{"formula": "isolated slab with 8 metal-atom layers built from bulk ferroelectric Pca21 HfO2 in the (011) orientation", "case": "bulk P ∥ c, clean slab, +/− faces set by P as cut", "xc": "LDA on r2SCAN+rVV10 geometries", "remark": "not checked against measurements; the film left that phase as it relaxed, and what it became depends on the search", "slab energy in excess of the bulk crystal divided by the total area of both surfaces [J m⁻²]": 1.616, "ΔE vs. bulk monoclinic (P21/c) [meV per cation]": 516.8, "ΔE_vac (P+ surface minus P− surface) [eV]": 0.00}
{"formula": "slab model of the orthorhombic Pbcn ZrO2 (001) surface (free-standing, 6 cation layers)", "case": "indices based on a 5.0 × 5.6 × 5.2 Å unit cell, bare surfaces", "xc": "LDA on r2SCAN+rVV10 geometries", "remark": "not checked against measurements; the Pbcn crystal isn't quite a minimum; the film left that phase as it relaxed, and what it became depends on the search", "slab energy in excess of the bulk crystal divided by the total area of both surfaces [J m⁻²]": 1.496, "ΔE vs. bulk monoclinic (P21/c) [meV per cation]": 637.7, "absolute vacuum-level difference between the two surfaces [eV]": 0.00}
{"formula": "isolated slab with 6 metal-atom layers built from bulk ferroelectric Pca21 Hf0.5Zr0.5O2 in the (101) orientation", "case": "c-axis polarization, alternating hafnium and zirconium planes, uncovered surfaces", "xc": "one-shot HSE06 on r2SCAN+rVV10 orbitals and geometries", "remark": "not checked against measurements; includes the effect of the field from its faces' net charge", "slab energy in excess of the bulk crystal divided by the total area of both surfaces [J m⁻²]": 1.706, "ΔE vs. bulk monoclinic (P21/c) [meV per cation]": 719.4}